DFT results

The (110) surface of AlN (space group F-43m) (18.6 Å film) was studied in DFT-LDA, where its CBM depth below vacuum equals 3.06 eV. Measurements on AlN (phase not stated) find an electron affinity of 1.9 eV (clean surface, approximate).